NbSi<sub>2</sub> [P6<sub>2</sub>22, #180], cadmium diffusion via vacancies, on Si's site, paired with a vacancy of Si by r²SCAN (remark: not checked against measurements; activation energies built on it missed their lab check) → migration barrier (along [001]) 0.97 eV, upper bound on the migration barrier (in all three dimensions) 1.02 eV, top of the highest hop in which the guest moves (above the lowest guest-vacancy pair) 0.53 eV
AlOs [Pm-3m, #221], rhenium diffusion via vacancies, starting from Re on Os's site and a vacancy of Os, whose lowest pair has Re moved to Al's site by r²SCAN (remark: not checked against measurements; an upper bound; activation energies built on it missed their lab check) → migration barrier (in all three dimensions) 2.96 eV, top of the highest hop in which the guest moves (above the lowest guest-vacancy pair) 2.33 eV
diffusion of the pair of substitutional Ag and a vacancy on Al sites along the Σ3 (112)[1-10] symmetric tilt grain boundary in L12 Al3Sc by r²SCAN (remark: not checked against measurements) → migration barrier (along [1-10]) 1.19 eV, migration barrier (along [11-1]) 1.09 eV, migration barrier in the easiest direction minus the bulk's -0.01 eV, migration barrier in the easiest direction minus the bulk's, plus the segregation energy -0.35 eV
Al<sub>3</sub>Ni<sub>2</sub> [P-3m1, #164], copper diffusion via vacancies, on Al's site, paired with a vacancy of Al by r²SCAN (remark: not checked against measurements; activation energies built on it missed their lab check) → migration barrier (within the (001) plane) 1.17 eV, upper bound on the migration barrier (in all three dimensions) 1.34 eV, top of the highest hop in which the guest moves (above the lowest guest-vacancy pair) 1.17 eV
TaN [P-6m2, #187], antimony hopping between interstitial positions by r²SCAN (remark: not checked against measurements) → migration barrier (within the (001) plane) 5.08 eV, upper bound on the migration barrier (in all three dimensions) 6.12 eV, solution energy at the highest saddle (against bulk Sb) 19.88 eV, energy of the true interstitial above the lowest form, where it takes a host atom's site 3.16 eV, migration barrier as a true interstitial, never resting on a host atom's site 2.35 eV
diffusion of the pair of substitutional W and a vacancy on Si sites along the (113) twin boundary in C54 TiSi2, with a the shortest axis and c the longest by RPBE (remark: not checked against measurements; a lower path may exist) → migration barrier (along [1-10]) 0.96 eV, migration barrier in the easiest direction minus the bulk's 0.06 eV, migration barrier in the easiest direction minus the bulk's, plus the segregation energy -2.73 eV
IrO<sub>2</sub> [P4<sub>2</sub>/mnm, #136], molybdenum diffusion via vacancies, on Ir's site, paired with a vacancy of Ir by r²SCAN (remark: not checked against measurements; a lower path may be missing; activation energies built on it missed their lab check) → migration barrier (in all three dimensions) 5.63 eV, top of the highest hop in which the guest moves (above the lowest guest-vacancy pair) 4.97 eV
IrSi [Pnma], Nb migration by the vacancy mechanism, on Ir's site, paired with a vacancy of Ir, axes b < a < c by r²SCAN (remark: not checked against measurements; an upper bound; activation energies built on it missed their lab check) → migration barrier (along [010]) 3.10 eV, upper bound on the migration barrier (within the (001) plane) 3.38 eV, upper bound on the migration barrier (in all three dimensions) 3.57 eV, top of the highest hop in which the guest moves (above the lowest guest-vacancy pair) 2.66 eV
CaF<sub>2</sub> [Fm-3m, #225], silicon hopping between interstitial positions, path: the lowest for long-range travel, charge 0 by PBEsol (remark: not checked against measurements) → migration barrier 0.56 eV
diffusion of the pair of substitutional F and a vacancy on N sites along the Σ5 (310)[001] symmetric tilt grain boundary in rock-salt TiN by PBEsol (remark: not checked against measurements) → migration barrier (along [001]) 3.04 eV, migration barrier (along [1-30]) 2.67 eV, migration barrier in the easiest direction minus the bulk's -0.23 eV, migration barrier in the easiest direction minus the bulk's, plus the segregation energy -2.15 eV
V_O migration along the (111) twin boundary of monoclinic HfO<sub>2</sub>, charge +2 by r²SCAN (remark: this method missed its lab check; no finite-size charge correction; the two grains differ in potential) → migration barrier (along [1-10]) 1.92 eV, migration barrier (in the plane, perpendicular to [1-10]) 1.92 eV, migration barrier in the easiest direction minus the bulk's 1.12 eV
AlTa<sub>2</sub>C [P6<sub>3</sub>/mmc, #194], indium hopping between interstitial positions by r²SCAN (remark: not checked against measurements; may be too low, as another hop didn't converge) → migration barrier (within the (001) plane) 0.16 eV, upper bound on the migration barrier (in all three dimensions) 9.01 eV, solution energy at the highest saddle (against bulk In) 3.02 eV
diffusion of the pair of substitutional P and a vacancy on Rh sites in bulk CsCl-type RhAl by r²SCAN (remark: not checked against measurements) → migration barrier 3.53 eV
diffusion of the interstitial O in bulk B20 CoSi by RPBE (remark: the same calculation in r2SCAN missed its lab check; not relaxed in its magnetic state) → migration barrier 0.93 eV
rutile SnO<sub>2</sub> [P4<sub>2</sub>/mnm, #136], beryllium hopping between interstitial positions, path: the lowest for long-range travel along one line, charge +2 by HSE06 (remark: not checked against measurements) → migration barrier 0.77 eV, migration volume (positive if pressure raises the barrier) 0.6 Å³, slope of the migration barrier with tensile biaxial strain in the (001) plane -48 meV/%, slope of the migration barrier with tensile strain under uniaxial stress along [100] (minimum over orientations) -23 meV/%, slope of the migration barrier with tensile strain under uniaxial stress along [100] (maximum over orientations) 3 meV/%
Nb4N3 [I4/mmm], Mo migration by the vacancy mechanism, on Nb's site, paired with a vacancy of Nb by r²SCAN (remark: not checked against measurements; activation energies built on it missed their lab check) → migration barrier (within the (001) plane) 3.55 eV, upper bound on the migration barrier (in all three dimensions) 4.49 eV, top of the highest hop in which the guest moves (above the lowest guest-vacancy pair) 3.22 eV
RhSi [Pnma, #62], tantalum diffusion via vacancies, on Rh's site, paired with a vacancy of Rh, axes b < a < c by optB86b-vdW on r2SCAN geometries (remark: not checked against measurements; an upper bound; activation energies built on it missed their lab check) → migration barrier (along [010]) 2.73 eV, upper bound on the migration barrier (within the (001) plane) 2.93 eV, upper bound on the migration barrier (in all three dimensions) 3.29 eV, top of the highest hop in which the guest moves (above the lowest guest-vacancy pair) 2.05 eV
diffusion of the pair of substitutional Cu and a vacancy on Ni sites in bulk MnP-type NiSi by r²SCAN (remark: not checked against measurements) → migration barrier 2.49 eV
TaB2 [P6/mmm], Mo migration by the vacancy mechanism, on Ta's site, paired with a vacancy of Ta by HSE06 on r2SCAN geometries (remark: not checked against measurements; a hybrid on so coarse a k-mesh is unreliable in a metal; activation energies built on it missed their lab check) → migration barrier (within the (001) plane) 5.75 eV
diffusion of the pair of substitutional Pt and a vacancy on Ni sites along the Σ5 (310)[001] symmetric tilt grain boundary in CsCl-type NiAl by r²SCAN (remark: not checked against measurements; a path might leave an antisite behind; a lower path may exist) → migration barrier (along [1-30]) 3.10 eV, migration barrier in the easiest direction minus the bulk's -1.24 eV, migration barrier in the easiest direction minus the bulk's, plus the segregation energy -1.83 eV
Nb [Im-3m, #229], cadmium diffusion via vacancies, on Nb's site, paired with a vacancy of Nb by PBEsol on r2SCAN geometries (remark: not checked against measurements) → migration barrier (in all three dimensions) 0.70 eV, top of the highest hop in which the guest moves (above the lowest guest-vacancy pair) 0.66 eV, solute-vacancy binding energy (positive if they attract) 0.24 eV
VN [P-6m2], La migration by the vacancy mechanism, on V's site, paired with a vacancy of V by optB86b-vdW on r2SCAN geometries (remark: not checked against measurements; a structure wasn't relaxed in its final electronic state; activation energies built on it missed their lab check) → migration barrier (within the (001) plane) 3.55 eV, upper bound on the migration barrier (in all three dimensions) 3.90 eV, top of the highest hop in which the guest moves (above the lowest guest-vacancy pair) 1.01 eV
diffusion of the pair of substitutional S and a vacancy on Al sites along the Σ5 (310)[001] symmetric tilt grain boundary in CsCl-type IrAl by RPBE (remark: not checked against measurements; a path might leave an antisite behind) → migration barrier (along [1-30]) 4.32 eV, migration barrier in the easiest direction minus the bulk's -0.25 eV, migration barrier in the easiest direction minus the bulk's, plus the segregation energy -2.13 eV
CoSi<sub>2</sub> [Fm-3m, #225], hafnium diffusion via vacancies, starting from Hf on Co's site and a vacancy of Co, whose lowest pair has Hf moved to Si's site by r²SCAN (remark: not checked against measurements; a structure wasn't relaxed in its final electronic state; an upper bound; activation energies built on it missed their lab check) → migration barrier (in all three dimensions) 2.99 eV, top of the highest hop in which the guest moves (above the lowest guest-vacancy pair) 2.19 eV